Simulation summary

| crystal | case | theory | remark | shortest bond length Mo-Mo [Å] | longest bond length Mo-Mo [Å] | bond length Mo-Si (to the adsorbate) [Å] |
|---|---|---|---|---|---|---|
| pristine Mo(110) | surface Mo atom (bonded to 10 Mo, and to Si of the adsorbate; 0.1 Å above the adsorbate-free surface's top heavy atom) beside reacted SiHCl3 (split into SiH (on Mo) and 3 × Cl (on Mo)), adsorption density 0.89 nm⁻² | r2SCAN+rVV10 | other products may be lower | 2.69 | 3.21 | 2.75 |